Calculated properties

DFT-r2SCAN run on copper (Cu) in Fm-3m, cubic, pair of substitutional F and S atoms on the Cu sublattice, 108-site supercell, 2.91 Å apart, on lattice sites 2.53 Å apart, sharing no host neighbours (remark: this method missed its lab check on indium's pairs in Cu and Ag) finished: binding energy (positive for attraction) = 0.492 eV